First-principles data

Task: estimate the transition-state theory on r²SCAN+rVV10 (no better than guessing on published processes) result for the initial uptake of RuO4 with no inhibitor on Ru(0001), with a quarter layer of O in hcp hollows (2×2) versus amorphous SiO2 with 4.1 OH per nm² (precursor at 10 Pa) (remark: this method missed its lab check on sticking probabilities; first steps on ideal surfaces, not a film's selectivity; one patch of a glass that a learned potential made; the limits are for a further step that takes 1 s or no time; the slab has a lower form; this approach missed its lab check on selectivity; uptake on O-covered Ru may be too high).
Answer: lower limit of log10 of the uptake rate on O-covered Ru over that on SiO2 (150 °C) 11.3, lower limit of log10 of the uptake rate on O-covered Ru over that on SiO2 (250 °C) 10.0, lower limit of log10 of the uptake rate on O-covered Ru over that on SiO2 (350 °C) 9.1, upper limit of log10 of the uptake rate on O-covered Ru over that on SiO2 (150 °C) 23.4, upper limit of log10 of the uptake rate on O-covered Ru over that on SiO2 (250 °C) 22.0 and upper limit of log10 of the uptake rate on O-covered Ru over that on SiO2 (350 °C) 21.1